compound, space group, system, theory, remark, result
ordered Cd0.8Hg0.2O, C2/m, "(1 0 0) facet, slab thickness = 4.8 Å", hybrid DFT (HSE06), -, CBM depth below vacuum 4.10 eV
Mg2HgZn2Se5, I-4m2, "(1 0 0) facet, slab thickness = 8.3 Å", PBEsol+D3, doubtful: it includes the strain energy of another functional's geometry, surface energy γ 0.62 J m-2
Ag15InSn4, P4/mmm, "neutral indium interstitial, supercell of 40 atoms", r²SCAN+SOC, -, average DOS within approximately ±0.4 eV of the Fermi level 0.308 states/eV per atom
Ti6C5O, C2/m, "(0 1 0) facet, slab thickness = 4.5 Å", DFT-PBEsol, -, electron work function 4.05 eV
Ca5MgS6, C2/m, -, DFT-PBEsol, doubtful, effective mass of electrons 0.41 m0
ScZnGaO4, R3m, "neutral zinc monovacancy, supercell of 28 atoms", DFT (r2SCAN), -, total magnetization of the cell 2 Bohr magnetons; maximum site-projected spin moment 0.488 Bohr magnetons
Mo2O2I7Cl, P1, -, vdW-DF-C09, -, formation energy -1.14 eV per atom
GaAlBAs2P, C2, -, TPSSh, doubtful: it includes the strain energy of another functional's geometry, mixing energy relative to GaAlBP3 and GaAlBAs3 in the Imm2 structure 10.04 meV atom⁻¹